First-principles data

[DD-r²SCAN] quartz (silicon(IV) oxide) (P3₂21), nearest-neighbor C_O–P_Si pair, M_tot = 2 μ_B at q = +1, M_tot = 1 μ_B at q = 0 (remark: such values missed their lab check): vertical emission energy if radiative (electron capture at charge +1) = 4.09 eV, vertical photoionization energy (electron release from charge 0) = 6.88 eV, vertical emission energy if radiative (hole capture at charge 0) = 3.70 eV, vertical photoionization energy (hole release from charge +1) = 6.49 eV
[HISS] 4H-SiC (P63mc), Be on Si's site next to Cl on C's site, on the hexagonal site of C and the quasi-cubic site of Si, net spin 0 μB at charge +1 and 1 μB at charge 0, in a metastable form at charge +1 (remark: such values missed their lab check): vertical emission energy if radiative (electron capture at charge +1) = 0.19 eV, vertical photoionization energy (electron release from charge 0) = 1.57 eV, vertical emission energy if radiative (hole capture at charge 0) = 2.11 eV, vertical photoionization energy (hole release from charge +1) = 3.49 eV
[HSE06] GaN (gallium mononitride), nearest-neighbor Be_Ga–V_Ga pair, M_tot = 2 μ_B at q = +2, M_tot = 1 μ_B at q = +1 (remark: the same atoms are lower as another defect; such energies were too low in their lab check): vertical emission energy if radiative (electron capture at charge +2) = 1.94 eV, vertical photoionization energy (hole release from charge +2) = 1.28 eV
[HISS] Si (elemental silicon), nearest-neighbor Pt_Si–Liᵢ pair, M_tot = 0 μ_B at q = +1, M_tot = 1 μ_B at q = 0 (remark: the spin is unsure; such values missed their lab check): vertical emission energy if radiative (electron capture at charge +1) = 0.69 eV, vertical photoionization energy (electron release from charge 0) = 0.92 eV, vertical emission energy if radiative (hole capture at charge 0) = 0.50 eV, vertical photoionization energy (hole release from charge +1) = 0.73 eV
[HSE06] alpha-Al2O3 (R-3c), interstitial Fe, net spin 2 μB at charge +4 and 1 μB at charge +3 (remark: an unsure charge correction; such energies were too low in their lab check): vertical emission energy if radiative (electron capture at charge +4) = 6.92 eV, vertical photoionization energy (hole release from charge +4) = 1.19 eV
[HSE06] A-lanthanum sesquioxide, Sn_La defect, overall spin moment 0 μB when the defect charge is -1, 1 μB when it is -2, metastable arrangement when it is -1 (remark: one charge is never the lowest (negative U); the host also self-traps holes; such energies were too low in their lab check): vertical emission energy if radiative (hole capture at charge -2) = 3.07 eV
[HSE06] baddeleyite-type hafnium(IV) oxide, nearest-neighbor In_Hf–Hᵢ pair, M_tot = 0 μ_B at q = 0, M_tot = 1 μ_B at q = -1 (remark: one charge is never the lowest (negative U); the host also self-traps holes; such energies were too low in their lab check): vertical emission energy if radiative (hole capture at charge -1) = 4.60 eV
[DD-r²SCAN] rutile titanium(IV) oxide, Ni_Ti defect, M_tot = 1 μ_B at q = -1, M_tot = 2 μ_B at q = -2 (remark: depends on the cell's size; such values missed their lab check): vertical emission energy if radiative (electron capture at charge -1) = 1.47 eV
[HISS] monoclinic gallium sesquioxide, Ca_Ga defect, Ga sublattice position coordinated by 6 O atoms, mean separation 2.00 Å, total spin magnetization 2 μB (charge state +1), 1 μB (charge state 0), metastable state of the 0 defect (remark: such values missed their lab check): vertical emission energy if radiative (electron capture at charge +1) = 2.83 eV
[DD-r²SCAN] zircon (ZrSiO₄), V_Zr defect, M_tot = 1 μ_B at q = -1, M_tot = 0 μ_B at q = -2 (remark: one charge is never the lowest (negative U); such values missed their lab check): vertical emission energy if radiative (electron capture at charge -1) = 3.80 eV, vertical photoionization energy (electron release from charge -2) = 6.88 eV, vertical emission energy if radiative (hole capture at charge -2) = 0.80 eV, vertical photoionization energy (hole release from charge -1) = 3.88 eV
[HISS] monoclinic ZrO2 (P21/c), Tc on Zr's site, net spin 1 μB at charge -4 and 0 μB at charge -5 (remark: one charge is never the lowest (negative U); the host also self-traps holes; such values missed their lab check): vertical emission energy if radiative (hole capture at charge -5) = 4.79 eV
[DD-r²SCAN] wurtzite AlN (P63mc), Ca on Al's site next to a vacancy of Al, net spin 1 μB at charge -1 and 2 μB at charge -2, in a metastable form at charge -2 (remark: the pair isn't bound at some charges; such values missed their lab check): vertical emission energy if radiative (electron capture at charge -1) = 0.70 eV, vertical photoionization energy (electron release from charge -2) = 3.30 eV, vertical emission energy if radiative (hole capture at charge -2) = 3.34 eV, vertical photoionization energy (hole release from charge -1) = 5.95 eV
[HSE06] zincblende zinc monosulfide (F-43m), P_S defect, M_tot = 0 μ_B at q = +1, M_tot = 1 μ_B at q = 0 (remark: such energies were too low in their lab check): vertical emission energy if radiative (electron capture at charge +1) = 0.08 eV, vertical photoionization energy (hole release from charge +1) = 3.30 eV
[DD-r²SCAN] C (Fd-3m), Sn on C's site next to interstitial H, net spin 1 μB at charge 0 and 0 μB at charge -1 (remark: the pair isn't bound at some charges; such values missed their lab check): vertical emission energy if radiative (electron capture at charge 0) = 1.25 eV, vertical photoionization energy (electron release from charge -1) = 1.91 eV, vertical emission energy if radiative (hole capture at charge -1) = 3.68 eV, vertical photoionization energy (hole release from charge 0) = 4.33 eV
[r2SCAN] wurtzite ZnO (P63mc), interstitial O, net spin 1 μB at charge +1 and 0 μB at charge 0 (remark: one charge would lose its carrier to a band; such energies were too low in their lab check): vertical emission energy if radiative (electron capture at charge +1) = 0.61 eV, vertical photoionization energy (hole release from charge +1) = 0.65 eV
[DD-r²SCAN] bixbyite In2O3 (Ia-3), Mo on In's site next to interstitial H, on the In site with 6 O neighbours at a mean 2.19 Å, net spin 1 μB at charge +3 and 2 μB at charge +2 (remark: a lower electronic state was found; the pair isn't bound at some charges; the host also self-traps holes; such values missed their lab check): vertical emission energy if radiative (hole capture at charge +2) = 1.21 eV, vertical photoionization energy (hole release from charge +3) = 3.45 eV
[r2SCAN] ordered Hf₀.₅Zr₀.₅O₂ (Pc), nearest-neighbor W_Hf–Hᵢ pair, overall spin moment 1 μB when the defect charge is +2, 2 μB when it is +1, metastable arrangement when it is +1 (remark: the pair isn't bound at some charges; the host also self-traps holes; such energies were too low in their lab check): vertical emission energy if radiative (hole capture at charge +1) = 1.77 eV, vertical photoionization energy (hole release from charge +2) = 3.46 eV
[DD-r²SCAN] InGaZnO₄ (indium gallium zinc oxide) (P2/m), nearest-neighbor Oᵢ–Oᵢ pair, cation-ordered structure, total magnetic moment 1 μB for q = +1 and 0 μB for q = 0 (remark: one charge is never the lowest (negative U); the pair isn't bound at some charges; such values missed their lab check): vertical emission energy if radiative (electron capture at charge +1) = 0.93 eV, vertical photoionization energy (electron release from charge 0) = 4.07 eV, vertical photoionization energy (hole release from charge +1) = 3.15 eV
[HSE06] beta-Si3N4 (P63/m), C on Si's site next to Hf on Si's site, net spin 1 μB at charge +1 and 0 μB at charge 0, in a metastable form at charge 0 (remark: such energies were too low in their lab check): vertical emission energy if radiative (electron capture at charge +1) = 3.73 eV, vertical photoionization energy (electron release from charge 0) = 5.63 eV, vertical emission energy if radiative (hole capture at charge 0) = 0.13 eV, vertical photoionization energy (hole release from charge +1) = 2.04 eV